DFT results

[LAK on r2SCAN geometries] amorphous In-Ga oxide (In:Ga = 3:1), O atom (bonded to 3 In; 2.76 Å from the defect) at an O vacancy with one H 2.6 Å away (charge -1; as H on metal; the missing O was bonded to 3 In; the metals nearest to the vacant site are In at 1.6 Å, In at 2.2 Å, In at 2.5 Å, In at 2.8 Å and Ga at 3.0 Å) (remark: such values missed their lab check; a learned potential made the glass; it may ionize in a larger cell; metals trap two of the electrons, and in HSE06 such forms are almost never as stable as charge +1): quadrupole coupling C_Q of ¹⁷O = 4.90 MHz
[LAK on r2SCAN geometries] amorphous In-Zn oxide (In:Zn = 1:5), O atom (bonded to 2 In and 1 Zn; 3.64 Å from the defect) at interstitial H (charge +1; as a hydroxyl; nearest metals Zn at 2.3 Å, Zn at 2.4 Å, Zn at 2.8 Å, Zn at 2.8 Å and Zn at 2.8 Å) (remark: such values missed their lab check; a learned potential made the glass): quadrupole coupling C_Q of ¹⁷O = 5.27 MHz